Calculated properties

Calculations on BaSb$_2$O$_4$ (Pbcn) with HSE06 yield a computed direct band gap of 2.89 eV.
Calculations on KOsO$_4$Cl (F$\bar{4}$3m) with an optimally tuned hybrid (PBE-based) yield a tuned short-range exact-exchange mixing parameter of 45.6 % and a spread of the Wannier function used for tuning of 2.60 Å².
Calculations on Cu$_2$ZnS$_2$ (P$\bar{3}$m1) with HSEsol yield a computed band gap of 1.41 eV.
Calculations on CoPt$_2$O$_3$ (C2) with r2SCAN+U yield a mass density of 12.08 g/cm3 and a density of states at the Fermi energy of 0.094 per eV per atom.